We ran HSE06 ΔSCF on r2SCAN+rVV10 geometries on a surface Hf atom (bonded to 6 O, and to O of the adsorbate; 1.9 Å below the adsorbate-free surface's top heavy atom; one of 4 alike) beside intact adsorbed Cr(CO)6 on hydroxylated (-111) surface of monoclinic HfO2 with 2.3 terminal and 2.3 bridging OH groups per nm² (coverage 0.76 per nm²) (remark: its lab check passed, but had no case like this; a bond of the surface opens; less sure, as electrons probably drifted into a level that the hole pulls down; less sure for a transition metal in a compound) and found that its Hf 4f7/2 relative binding energy (substrate line set to zero) is 0.10 eV.